Calculated properties

[HSE06 ΔSCF on r2SCAN+rVV10 geometries] (101)-oriented α-cristobalite SiO2 with a single-silanol surface concentration of 4.9 × 10¹⁴ cm⁻², C atom (in C6H17N3Sn; bonded to 3 H and N; one of 5 alike) of the adsorbed product of the step O-Sn(NMe2)3* + H → O-Sn(NMe2)2(NMeCH2)* + H2 (earlier: Sn(NMe2)4 binds at O-H and loses NMe2 as HNMe2), coverage 0.61 × 10¹⁴ cm⁻² (remark: its lab check passed, but had no case like this; the product may have lower forms): carbon 1s ionisation energy referred to the adsorbate-free surface's vacuum level after calibration against a single measured line = 291.54 eV